DFT results

Si(100)-(2×1)-H phase with all dimers doubly occupied as H–Si–Si–H, band of the Si-Cl stretch of Cl bonded to Si (mixed with the motion of the slab's own bonds; one mode per cell) at the reacting site after the step Si-H* + HfCl4 → Si-Cl* + HfHCl3, lateral cell size 1.2 nm² / DFT-PBEsol (remark: the product may have lower forms) / harmonic frequency: 515 cm^-1